Calculated properties

BiInO₃ [Pbam], (110)-oriented surface; r²SCAN; surface energy γ 0.9 J/m2
2H-Ge, (101̄3)-oriented surface; r²SCAN; surface energy γ 1.1 J/m2 [expt.: Ge (Fd-3m): surface energy = 1.06 J/m² ({111} implied)]